DFT results

We ran r2SCAN+rVV10 + harmonic transition-state theory on rescaled r2SCAN geometries and vibrations on P migration by the interstitial mechanism in TiSi2 (Cmcm) (at rest P takes a site of Si and pushes that atom out, in the slowest direction, along [010]) (remark: not checked against measurements; the lowest interstitial has a host atom off its site, which may take a high barrier to reach; in the undisturbed crystal it would dissolve less, bind to vacancies more strongly and perhaps move faster; one saddle of the network is mostly a move of host atoms, with an assumed prefactor; a lower path may have been missed; most of the impurity would be trapped at vacancies, so a measured diffusivity would be lower; reaching this path from the most stable site may cost more) and found that its log10 of the diffusion coefficient in m²/s at 100 °C is -26.5, its log10 of the diffusion coefficient in m²/s at 400 °C is -17.7, its log10 of the diffusion coefficient in m²/s at 800 °C is -13.7, its diffusion E_a (local Arrhenius slope, 400 °C) is 1.45 eV and its common logarithm of the diffusion frequency factor D₀ in m²/s at 400 °C is -6.8.

We ran r2SCAN+rVV10 + harmonic transition-state theory on rescaled r2SCAN geometries and vibrations on Cl migration by the interstitial mechanism in W2C (P-31m) (in the fastest direction, within the (001) plane) (remark: not checked against measurements; the barrier for three-dimensional diffusion is at rougher settings; most of the impurity would be trapped at vacancies, so a measured diffusivity would be lower; reaching this path from the most stable site may cost more) and found that its log10 of the diffusion coefficient in m²/s at 100 °C is -23.6, its log10 of the diffusion coefficient in m²/s at 400 °C is -16.0, its log10 of the diffusion coefficient in m²/s at 800 °C is -12.4, its diffusion E_a (local Arrhenius slope, 400 °C) is 1.28 eV and its common logarithm of the diffusion frequency factor D₀ in m²/s at 400 °C is -6.4.